IrCo2Al4 (R-3m, No. 166), (0001) surface plane, 6.5 Å thick film | vdW-DF | work function 4.32 eV
Mg2Sc2Ir4B (I4/mmm, No. 139), (101) surface plane, 14.0 Å thick film | HSE06 | work function 4.09 eV
La6AgGa (I4/mmm, No. 139), (100) surface plane, 13.3 Å thick film | GGA-PBEsol | work function 3.01 eV
TiTaW4 (Cmmm, No. 65), (100) surface plane, 8.9 Å thick film | GGA-PBEsol | work function 4.78 eV